First-principles data

According to DFT (PBEsol), LiSe (space group Immm) has a formation energy per atom of -0.88 eV per atom.